| Compound | Symmetry | System | Theory | Result |
|---|---|---|---|---|
| Pt<sub>3</sub>Co<sub>3</sub>Fe | R3m | - | GGA-PBEsol | density 15.10 g/cm³; mean distance to the nearest neighbour 2.561 Å; lattice constant a 2.660 Å; lattice constant c 44.06 Å; mean distance from the Pt site to its 12 nearest neighbours 2.646 Å |
| Cu<sub>3</sub>ScP<sub>2</sub> | P-3m1 | on the lattice of YCu3P2 | GGA-PBEsol | elastic constant C33 111.5 GPa; elastic constant C44 26.53 GPa; Poisson's ratio (Hill average) 0.400; longitudinal speed of sound in a polycrystal 4.680 km/s; transverse speed of sound in a polycrystal 1.909 km/s; elastic Debye temperature 264.2 K |